When the Ti-vacancy pair (Ti<sub>Zr</sub>–V<sub>O</sub>) in monoclinic ZrO<sub>2</sub> (charge +1, spin 1/2, on the O site with 3 Zr at a mean 2.09 Å, about C1 symmetry, nucleus: Zr with 6 O at 2.00 to 2.25 Å, 3.59 Å from the atom with the most spin) is calculated with PBEsol on HSE06 geometries (remark: hardly checked against measurements for such a metal; the isotropic part is numerically unsure by about 3 MHz; the isotropic part lacks core polarization), the isotropic ⁹¹Zr HFCC is 4.76 MHz.
We ran DFT-HSE06 on the Al-Si pair (Al<sub>Zr</sub>–Si<sub>Hf</sub>) in HfZrO<sub>4</sub> (Pc) (polar orthorhombic phase, Hf and Zr in alternate (001) planes, charge 0, spin 1/2, about C1 symmetry, nucleus: Zr with 7 O at 2.03 to 2.33 Å, 3.58 Å from the atom with the most spin) (remark: a lower, rearranged state exists; the isotropic part is numerically unsure by about 3 MHz; the isotropic part lacks core polarization) and found that its isotropic ⁹¹Zr HFCC is 2.82 MHz.